Simulation summary

DFT-r2SCAN run on Sc2Mn2Ga2C (scandium manganese gallium carbide) (C2/m) finished: unit-cell edge length a = 10.40 Å, cell parameter along the b axis = 3.301 Å, lattice parameter c = 7.007 Å, crystal density = 5.797 g/cm3, average nearest-neighbour interatomic distance = 2.139 Å, lattice parameter β (conventional cell) = 123.3 °
DFT-HSE06 run on MgZr3Pt2PdAl2 (Amm2) finished: computed energy band gap = 0.0 eV
DFT (LDA) run on Hf2S2SeTe (P1), N substituting for S (site 2 of 4), 1 in 8 (remark: doubtful: it includes the strain energy of another functional's geometry) finished: substitution energy = 0.3 eV
HSE12 run on KCd2Zn2As3 (R-3m), (11-20) surface, 10.5 Å film finished: computed energy band gap = 1.1 eV